Computed values

With DFT-PBEsol, we obtain for CuGaRhTi (F-43m, cubic) a bulk modulus of 182 GPa.
With DFT-PBEsol, we obtain for Mo5Nb3 (Amm2, orthorhombic) a bulk modulus of 243 GPa.
With MACE-MPA-0 (machine-learned potential), we obtain for IrTa3 (Pm-3n, cubic) a bulk modulus of 328 GPa.
Calculations on CuHfInPd (F-43m, cubic) with HSE03 yield a bulk modulus of 140 GPa.
With DFT-PBEsol, we obtain for Mo4Nb (R-3m, rhombohedral) a bulk modulus of 261 GPa.
With DFT-PBEsol, we obtain for Hg5S2Se3 (Imm2) a bulk modulus of 54 GPa.
With DFT-PBEsol, we obtain for NbTa2V3 (R-3m, rhombohedral) a bulk modulus of 206 GPa.
Calculations on Ag2Zn2TeO6 (C2/m) with MACE-MPA-0+D3(BJ) (machine-learned potential) yield a bulk modulus of 61 GPa.
With PET-MAD-S 1.6 (machine-learned potential), we obtain for ordered SnS0.125Se0.375Te0.5 (R-3m, rhombohedral) a bulk modulus of 43 GPa.
With DFT-HSE06, we obtain for In2MgSc3 (P4/mmm, tetragonal) a bulk modulus of 66 GPa.
With PET-OMAD-S (machine-learned potential), we obtain for Pd2PtZr (P4/mmm, tetragonal) a bulk modulus of 192 GPa.
With PET-OMat-S (machine-learned potential), we obtain for ordered ZnS0.4Se0.2Te0.4 (R3m, rhombohedral) a bulk modulus of 52 GPa.
With SevenNet-l3i5 (machine-learned potential), we obtain for Ba3GaO4F (I4/mcm) a bulk modulus of 74 GPa.
With DFT-PBEsol, we obtain for BiO6Sb3 (Pc, monoclinic) a bulk modulus of 29 GPa.
With DFT-PBEsol, we obtain for Mo5Pt (Cmmm, orthorhombic) a bulk modulus of 281 GPa.
With MACE-MPA-0 (machine-learned potential), we obtain for TiV5 (C2/m, monoclinic) a bulk modulus of 136 GPa.
With PET-MAD-S 1.6 (machine-learned potential), we obtain for CsF6Ta (Fm-3m, cubic) a bulk modulus of 14 GPa.
With PET-OMat-S (machine-learned potential), we obtain for Al2As2GaP (Cm, monoclinic) a bulk modulus of 69 GPa.
With DFT-PBEsol, we obtain for Ni5GeSi (P4/mmm) a bulk modulus of 206 GPa.
Calculations on MgN2V (R-3m, rhombohedral) with DFT-PBEsol yield a bulk modulus of 237 GPa.
With MACE-MPA-0 (machine-learned potential), we obtain for Nb3Al5 (Pmmm) a bulk modulus of 155 GPa.
With PET-OMat-S (machine-learned potential), we obtain for ordered CdS0.2Se0.8 (I-4, tetragonal) a bulk modulus of 46 GPa.
Calculations on Zr3C (R-3c) with DFT-PBEsol yield a bulk modulus of 130 GPa.
With PET-MAD-S 1.6 (machine-learned potential), we obtain for Mg3Rh4Zr (R-3m, rhombohedral) a bulk modulus of 132 GPa.
Calculations on WNi3 (P63/mmc) with DFT-HSE06 yield a bulk modulus of 262 GPa.
Calculations on AgHfTi (P4/nmm, tetragonal) with DFT-PBEsol yield a bulk modulus of 125 GPa.
Calculations on ordered In0.5Ga0.25Al0.25Sb0.25As0.5P0.25 (Cm, monoclinic) with SevenNet-l3i5 (machine-learned potential) yield a bulk modulus of 52 GPa.
Calculations on AuPSr (P-6m2, hexagonal) with DFT-HSE06 yield a bulk modulus of 69 GPa.
Calculations on BaGa2LaO6 (Fm-3m, cubic) with DFT-PBEsol yield a bulk modulus of 164 GPa.
Calculations on ordered MgSi0.5Ge0.5O3 (C2/m, monoclinic) with MACE-MPA-0+D3(BJ) (machine-learned potential) yield a bulk modulus of 198 GPa.
Calculations on RaSe3Sr2 (P-3m1, trigonal) with PET-MAD-S 1.6 (machine-learned potential) yield a bulk modulus of 40 GPa.
With PET-MAD-S 1.6 (machine-learned potential), we obtain for AlMg6Sn (P4/mmm, tetragonal) a bulk modulus of 45 GPa.